DFT results

We ran HSE06 on the point defect Te$_{O}$ in monoclinic ZrO$_2$ [P2$_1$/c] (charge -1, spin 1/2, on the O site with 3 Zr at a mean 2.09 Å, about C1 symmetry, nucleus: Te with 4 Zr at 2.60 to 2.93 Å and 5 O at 2.71 to 2.99 Å, part of the defect, 2.6 Å from the atom with the most spin) (remark: the isotropic part lacks core polarization; in a test radical the isotropic part was over 25% off the all-electron value) and found that its isotropic ¹²⁵Te hyperfine coupling a is 83.2 MHz and its anisotropic ¹²⁵Te hyperfine constant b (A∥ = a + 2b) is 4.68 MHz.